First-principles data

| formula | space group | case | method | remark | result |
|---|---|---|---|---|---|
| HfZrO4 | Pc | C on O's site next to interstitial H, on the O site with 2 Hf + 2 Zr neighbours at a mean 2.19 Å, net spin 1 μB at charge 0 and 0 μB at charge -1, in a metastable form at charge 0 | HISS | one charge is never the lowest (negative U); such barriers missed their lab check, and real ones can be far lower | classical electron-capture energy barrier from the crossing of the configuration-coordinate curves, initial charge 0 1.10 eV; electron capture barrier from Marcus theory (initial charge state 0) 1.09 eV |
| monoclinic Ga2O3 | - | Hg substituting for Ga, charge +1, spin 1, on the Ga site with 6 O at a mean 2.00 Å, about Cs symmetry, nucleus: O with 3 Ga at 1.89 to 2.13 Å and 1 Hg at 2.14 Å, 2.14 Å from the atom with the most spin | DD-PBE0 on HSE06 geometries | - | ¹⁷O isotropic hyperfine coupling constant -24.7 MHz; anisotropic part b of the ¹⁷O hyperfine interaction (A∥ = a_iso + 2b) -23.5 MHz; ¹⁷O quadrupole coupling constant -4.64 MHz; spin-up minus spin-down electron count in the atom's Voronoi cell 0.273 electrons |
| monoclinic HfO2 | - | Ca substituting for Hf paired with an interstitial Cu atom, charge +2, spin 1/2, about C1 symmetry, nucleus: Hf with 7 O at 2.05 to 2.21 Å, 3.54 Å from the atom with the most spin, mean of 2 alike | HSE06 | - | spin-up minus spin-down electron count in the atom's Voronoi cell -0.004 electrons; d-orbital spin population in the atom's PAW sphere -0.004 electrons |
| BAs (F-43m) with Be on 1.56% of the B sites (5.7×10²⁰ cm⁻³) | - | periodic array of neutral dopants, at the undoped r2SCAN lattice | r²SCAN | the same calculation in HSE06 missed its lab check | change in conductivity effective mass on including SOC (pristine host, rigid-band model, same hole density) 14 % |
| OH-terminated α-cristobalite SiO2(101) with 4.9 single Si-OH groups per nm² | - | band of the bend of OH bonded to Hf and Si (one mode per cell) at the reacting site after the step O-HfCl(OH)2* + H2O → O-Hf(OH)3* + HCl (earlier: HfCl4 binds at O-H and loses Cl as HCl, then H2O replaces the grafted group's Cl with OH, releasing HCl (twice)), cell area 1.6 nm² | r2SCAN+rVV10 | not checked against measurements; the product may have lower forms | IR intensity per cell with the field normal to the surface 9.2 km/mol |
| Co | P6_3/mmc | strained along the (0001) plane normal, no lateral cell relaxation | r²SCAN | not checked against measurements; this functional wrongly puts hcp cobalt above fcc, which may make its peak early; in PBEsol an instability sets in before the peak | theoretical strength σ_th without Poisson contraction (uniaxial strain, first Cauchy stress peak) 37.1 GPa; engineering tensile strain at peak stress 30 % |
| wurtzite GaN | P6_3mc | Li substituting for Ga paired with S substituting for N, N↑ − N↓ equivalent to 1 μB at q = 0 and 0 μB at q = -1 | r²SCAN | such energies were too low in their lab check | vertical transition energy for radiative electron capture, initial charge state 0 1.53 eV; vertical photoionization energy for hole emission from charge state 0 0.83 eV |
| pristine Cu(111) slab | - | gain peak (mostly the C-H stretch of CH bonded to two C and Ru) in the infrared difference spectrum (after less before, reacting groups only, field normal to the surface, 20 cm-1 line width) of the step RuCp2 → Ru(C5H5)* + C5H5*, cell area 0.9 nm² | r2SCAN+rVV10 | such values missed their lab check in r2SCAN+rVV10; the product may have lower forms | harmonic vibrational frequency 3232 cm-1 |
| Si-I | - | In at a substitutional site paired with an interstitial C atom, N↑ − N↓ equivalent to 1 μB at q = 0 and 0 μB at q = -1 | HSE06 | such values missed their lab check | free-to-bound emission linewidth at 0 K (electron capture in charge state 0) 0.13 eV; emission FWHM at 0 K for hole capture in charge state -1 0.13 eV |
| zinc-blende SiGe | F-43m | B on Ge's site next to interstitial F, an ordered alloy, charge -1, spin 1/2, about Cs symmetry, nucleus: B with 4 Si at 2.02 to 2.09 Å, part of the defect, 4.92 Å from the atom with the most spin | HSE06 | this charge is never the stable one; probably depends on the cell's size | C_Q(¹¹B) -0.40 MHz; quadrupolar asymmetry parameter η_Q 0.18; spin-up minus spin-down electron count in the atom's Voronoi cell 0.001 electrons |
| Mo(N(CH3)2)4 adsorbed on the Mo(110) surface carrying 14.3 preadsorbed Al atoms per nm² | - | surface cell area 1.75 nm² | rev-vdW-DF2 | - | net charge of the adsorbed species by Bader analysis 0.32 e; adsorption-induced work function shift Δφ -1.39 eV; highest adsorbate normal-mode frequency (harmonic approximation) 3010 cm-1 |
| amorphous In-Zn oxide (In:Zn = 5:1) | - | In atom (bonded to 6 O; 3.06 Å from the defect) at interstitial H (charge +1; as a hydroxyl; nearest metals Zn at 2.5 Å, In at 2.6 Å, In at 2.7 Å, In at 2.9 Å and In at 3.1 Å) | LAK on r2SCAN geometries | such values missed their lab check, which had only other elements; a learned potential made the glass | C_Q (e²qQ/h) of ¹¹⁵In -141 MHz |
| a-InZnO (In:Zn = 2:1) | - | Zn atom (bonded to 5 O; 2.53 Å from the defect) at interstitial H (charge -1; as a hydroxyl; nearest metals Zn at 2.4 Å, Zn at 2.5 Å, In at 2.7 Å, In at 2.8 Å and In at 3.0 Å) | r²SCAN | such values missed their lab check; a learned potential made the glass; metals trap two of the electrons, and in HSE06 such forms are almost never as stable as charge +1; includes a lasting rearrangement of the glass | C_Q(⁶⁷Zn) 22.6 MHz; η_Q 0.40 |
| a-InGaO (In:Ga = 1:5) | - | O atom (neighbours Ga at 1.86 Å (which has 4 O), Ga at 1.86 Å (4 O), In at 2.13 Å (5 O)), defect-free, melt-quenched sample 3, broadened by 1 eV, energy scale aligned to the experimental peak of ZnO | r2SCAN with a full core hole | such values missed their lab check; a learned potential made the glass | O K-edge XANES onset energy at σ = 0.25 Mb 532.55 eV; spectral centroid E_c of the oxygen K-edge absorption in the range 528 to 548 eV 538.52 eV; energy of the 1st of 2 peaks in the oxygen K-edge X-ray absorption spectrum 535.6 eV; O K-edge XAS peak position (peak 2 of 2) 540.0 eV |
| cubic Y2O3 | - | vanadium substituting for Y, -1 charge state, spin-3/2, at the Y site with 6 O neighbors at an average distance of 2.28 Å, near-S6 symmetry | r2SCAN on HSE06 geometries | - | total net spin on oxygen atoms 0.23 electrons; total net spin on vanadium atoms 2.73 electrons; total net spin on yttrium atoms 0.03 electrons |
| wurtzite ZnO | P6_3mc | Ag substituting for Zn paired with an interstitial Li atom, charge +1, spin 1/2, about Cs symmetry, nucleus: O with 4 Zn at 1.94 to 1.98 Å, 4.55 Å from the atom with the most spin | DD-PBE0 on HSE06 geometries | - | ¹⁷O isotropic hyperfine coupling constant -1.81 MHz; anisotropic part b of the ¹⁷O hyperfine interaction (A∥ = a_iso + 2b) -1.93 MHz; ¹⁷O quadrupole coupling constant 0.21 MHz; spin-up minus spin-down electron count in the atom's Voronoi cell 0.010 electrons |
| interstitial Co in a bond-switching model of normal-density amorphous SiO2 | - | Fermi level in the centre of the gap | DD-PBE0 on r2SCAN geometries | not checked against measurements; the glass is a bond-switching model | energetically favored charge state 1 e |
| a-InGaO (In:Ga = 2:1) | - | O atom (bonded to 2 In and 2 Ga; 3.90 Å from the defect) at an O vacancy holding one H (charge -1; as H on metal; the missing O was bonded to 1 In and 2 Ga; nearest metals In at 1.7 Å, Ga at 1.9 Å, Ga at 2.4 Å, In at 3.2 Å and Ga at 3.4 Å) | HSE06 on r2SCAN geometries | such values missed their lab check; a learned potential made the glass; it may ionize in a larger cell; metals trap two of the electrons, and in HSE06 such forms are almost never as stable as charge +1 | ¹⁷O quadrupolar coupling constant C_Q 3.96 MHz |
| α-In2Se3-structured AlInSe2Te monolayer ordered Se-Al-Te-In-Se from its bottom face | - | AbCaB phase, octahedral–octahedral, middle anion central, in-plane lattice held at the polar value, zero at the polar form with the fourfold cation beneath | r²SCAN | not checked against measurements | relative energy with respect to the polar structure 123.67 meV per 5-atom cell |
| bare monoclinic ZrO2(-111) | - | Si atom (bonded to 3 H and Si) of intact adsorbed Si2H6, coverage 0.75 per nm² | r2SCAN ΔSCF on r2SCAN+rVV10 geometries | its lab check passed, but had no case like this; at best metastable, as a reacted form is lower | BE(Si 2p3/2) relative to E_vac of the surface prior to adsorption (single-line experimental calibration) 104.68 eV |
| clean β-Si3N4(10-10) surface | - | C atom (bonded to 3 H and C; C-C 1.53 Å) of intact adsorbed ZnEt2, adsorbate coverage of 0.76 per nm² | r2SCAN on r2SCAN+rVV10 geometries | at best metastable, as a reacted form is lower | C Bader charge (ground state) 0.03 e; Bader charge of C with the core hole (hole charge included) -1.08 e; adsorbate's uptake of Bader electrons in response to core ionisation (overstates the charge transfer) 0.15 |
| amorphous In-Ga-Zn-O (In:Ga:Zn = 2:3:1) | - | O atom (bonded to 1 In, 1 Ga and 1 Zn; 2.92 Å from the defect) at an O vacancy holding one H (charge -1; as H on metal; the missing O was bonded to 1 In, 1 Ga and 2 Zn; nearest metals Zn at 1.8 Å, Zn at 1.9 Å, Ga at 2.1 Å, In at 2.4 Å and In at 3.4 Å) | r²SCAN | not checked against measurements; a learned potential made the glass; metals trap two of the electrons, and in HSE06 such forms are almost never as stable as charge +1; without the cell's charged background, about 0.2 eV higher per unit of positive charge; with the core hole its sign may differ | O 1s binding energy shift in the initial-state approximation, relative to the O mean in the pristine film -0.07 eV; initial-state contribution to the O 1s binding energy shift, referenced to the same atom with no defect present -0.03 eV |
| NiSi | Pnma | interstitial P diffusion, highest transition state on the 3D diffusion pathway, P neighbors Si ×4 and Ni ×5, host Si moved off-lattice, with P dislodging one Si and taking its place in the equilibrium geometry | r²SCAN | - | net Bader charge of phosphorus -1.32 e; volume of the P atom's Bader basin 14.6 Å³ |
| ordered AlSb0.125As0.875 | F-43m | N substituting for As, ordered alloy, 24g site with 4-fold Al coordination, mean distance 2.47 Å, atoms exchanged with the pure elemental phases | r2SCAN with HSE06 band edges | not checked against measurements | defect formation energy E^f for a mid-gap Fermi level 0.41 eV; most stable charge state with the Fermi level at midgap 0.00 e |